Computed values

silicon, complex formed by In on a lattice site and Sn on a lattice site, charge 0, spin 1/2, about C3v symmetry, nucleus: Si with 4 Si at 2.35 to 2.36 Å, 3.76 Å from the atom with the most spin, mean of 3 alike by r²SCAN on HSE06 geometries (remark: the isotropic part lacks core polarization) -> A_iso(²⁹Si) -13.4 MHz, b(²⁹Si) (A∥ = a + 2b) -4.18 MHz
4H-silicon carbide, Si-site Cr, 4H polytype, charge 0, spin 1, on the quasi-cubic site of Si, about C3v symmetry, nucleus: Si with 4 C at 1.88 to 1.89 Å, 3.07 Å from the atom with the most spin, mean of 9 alike by r²SCAN on HSE06 geometries (remark: the isotropic part lacks core polarization) -> A_iso(²⁹Si) -17.0 MHz, b(²⁹Si) (A∥ = a + 2b) -1.14 MHz
beta-silicon nitride [P63/m], Si-site Mn, charge +1, spin 1, about Cs symmetry, nucleus: Si with 4 N at 1.72 to 1.76 Å, 3.09 Å from the atom with the most spin, mean of 2 alike by hybrid DFT (HSE06) (remark: the isotropic part lacks core polarization) -> A_iso(²⁹Si) -7.00 MHz, b(²⁹Si) (A∥ = a + 2b) -0.91 MHz
low quartz (silicon dioxide), complex formed by Si-site Zr and a vacant O site, charge +1, spin 1/2, about C1 symmetry, nucleus: Si with 3 O at 1.58 to 1.59 Å, with the most spin by r²SCAN on HSE06 geometries (remark: this charge is never the stable one; the isotropic part lacks core polarization) -> A_iso(²⁹Si) -396 MHz, b(²⁹Si) (A∥ = a + 2b) -31.6 MHz